First-principles data

- monoclinic ordered NiP0.5As0.5 [C2/m], neutral nickel vacancy defect (next to 2 As, 2 Ni and 4 P), 32-atom cell: DFT-PBEsol density of states within about 0.4 eV of the Fermi level 0.490 states/eV per atom
- orthorhombic Pt10In2AsP [Pmmm], neutral arsenic-on-indium antisite, 28-atom cell: optB88-vdW density of states within about 0.4 eV of the Fermi level 0.316 states/eV per atom
- rhombohedral ReW3S4Se4 [R3m]: rev-vdW-DF2 (remark: doubtful) density of states within about 0.4 eV of the Fermi level 0.290 states/eV per atom
- hexagonal Nb2CP [P63/mmc]: SCAN density of states within about 0.4 eV of the Fermi level 0.328 states/eV per atom
- orthorhombic ordered Hf0.25Zr0.75N [Imm2], chlorine atom occupying a nitrogen lattice site (next to 2 Hf and 4 Zr), 12.5% Cl: DFT (LDA) density of states within about 0.4 eV of the Fermi level 0.340 states/eV per atom
- hcp Zn [P63/mmc]: DFT (LDA) density of states within about 0.4 eV of the Fermi level 0.209 states/eV per atom
- LaYSe2 [P4/mmm]: DFT-PBE density of states within about 0.4 eV of the Fermi level 0.503 states/eV per atom
- cubic ordered GaSb0.75P0.25 [P-43m], tellurium atom occupying an antimony lattice site, 16.7% Te: DFT-PBEsol (remark: doubtful) density of states within about 0.4 eV of the Fermi level 0.202 states/eV per atom
- orthorhombic ordered ThSi0.5Ge0.5 [Pmc21], neutral thorium vacancy defect (next to 4 Ge and 3 Si), 32-atom cell: r2SCAN+rVV10 density of states within about 0.4 eV of the Fermi level 0.627 states/eV per atom
- hexagonal RhCo3 [P-6m2]: DFT-PBEsol density of states within about 0.4 eV of the Fermi level 1.126 states/eV per atom, spin polarisation near the Fermi level -25.12 %, largest spin moment on one atom 1.724 μB
- fluorite-type PtSn2 [Fm-3m], gallium atom occupying a tin lattice site, 1 in 16: DFT-PBE density of states within about 0.4 eV of the Fermi level 0.344 states/eV per atom
- orthorhombic TaWN2 [Pmm2], neutral nitrogen vacancy defect (next to 4 Ta and 2 W), 32-atom cell: r2SCAN+rVV10 density of states within about 0.4 eV of the Fermi level 0.326 states/eV per atom